| crystal | case | theory | remark | quadrupole coupling C_Q of ⁷¹Ga [MHz] |
|---|---|---|---|---|
| low-density a-InGaZnO4 (ρ = 4.75 g/cm³) | Ga atom (bonded to 4 O; 3.73 Å from the defect) at an O vacancy holding one H (charge -1; as H on metal; the missing O was bonded to 2 In, 1 Ga and 1 Zn; nearest metals Ga at 1.7 Å, Zn at 2.6 Å, In at 2.6 Å, In at 3.0 Å and Zn at 3.4 Å) | LAK on r2SCAN geometries | such values missed their lab check; a learned potential made the glass; it may ionize in a larger cell; metals trap two of the electrons, and in HSE06 such forms are almost never as stable as charge +1; includes a lasting rearrangement of the glass | -25.3 |